Compound	Space group	Theory	Elastic shear modulus [GPa]	E-modulus [GPa]
hexagonal GdZnAl	P6₃mc	DFT (r2SCAN)	58.2	138
orthorhombic Tm₂AlSi₂	Immm	DFT-PBE	59.5	147